Simulation summary

We ran ωB97X-D3(BJ) on the product complex of the gas-phase ligand exchange Ni(CH2CHCH2)Cp + AlH3 → NiH(CH2CHCH2) + AlH2Cp (S = 0) and found that its Al-C distance (bond that the reaction forms) is 2.08 Å and its Al-C Mayer bond order (bond that the reaction forms) is 1.60.